DFT results

formula  case  functional  result
α-cristobalite SiO2(101) with 4.9 Cl per nm²  reaction Cl* + BuSH → SBu* + HCl (BuSH = butanethiol), 1.63 nm² cell  r2SCAN+rVV10  length of the new S-Si bond in the product 2.09 Å
otherwise hydrogen-covered silicon (001)-(2×1) surface with SB steps in the rebonded configuration  reaction H2S(g) → SH* + H* (dissociative adsorption) at two neighbouring rebonded atoms at a step's foot (bare Si and bare Si), cell cross-section 4.73 nm² parallel to the surface  r2SCAN+rVV10  length of the new S-Si bond in the product 2.16 Å; length of the new H-Si bond in the product 1.49 Å